Q: What does GGA-PBEsol give for RbCu2VS4 (#40)?
A: The formation energy from the elements is -0.85 eV per atom.